DFT results

RbKPb2I6 (P4/mmm, #123) by PBEsol -> density 4.425 g/cc, mean NN distance 3.380 angstrom, lattice parameter a 6.249 angstrom, length of lattice vector c 12.50 angstrom, ⟨d⟩ from the Rb site to its 12 NNs 4.433 angstrom